DFT results

Formula	System	Theory	Remark	Lowest-energy charge state with the Fermi level at the GaN valence band edge [e]	Charge state with the lowest formation energy for EF at the CBM of GaN [e]
V_N–H complex near the Si3N4/polar GaN interface	6.0 Å from the Si3N4/N-face GaN(000-1) interface (interface 2), on the GaN side	HSE06	one site in one model; shallow levels aren't counted; the passivant doesn't stay bonded at the defect	2	0.00